Computed values

PBEsol on HSE06 geometries run on GaAs, Pt_Ga, charge +1, spin 1, about Cs symmetry, nucleus: Pt with 4 As at 2.42 to 2.44 Å, part of the defect and with the most spin (remark: transition-metal guests' couplings missed their lab check; the ground state is unsure; sensitive to the k-mesh; much of the isotropic part may be the PAW potential's error; the orbital term is left out, and may be large) finished: isotropic ¹⁹⁵Pt hyperfine coupling constant A_iso = -202 MHz
HSE run on diamond (C), Pt_C, charge -2, spin 1, about C3v symmetry, nucleus: Pt with 7 C at 1.89 to 2.52 Å, part of the defect and with the most spin (remark: transition-metal guests' couplings missed their lab check; the ground state is unsure; much of the isotropic part may be the PAW potential's error; the orbital term is left out, and may be large) finished: isotropic ¹⁹⁵Pt hyperfine coupling constant A_iso = -449 MHz
DD-PBE0 on HSE06 geometries run on 4H-SiC in P63mc, Pt on Si's site, 4H polytype, charge -1, spin 3/2, on the hexagonal site of Si, about C3v symmetry, nucleus: Pt with 4 C at 2.07 to 2.09 Å, part of the defect and with the most spin (remark: transition-metal guests' couplings missed their lab check; much of the isotropic part may be the PAW potential's error; the orbital term is left out, and may be large) finished: isotropic ¹⁹⁵Pt hyperfine coupling constant A_iso = -439 MHz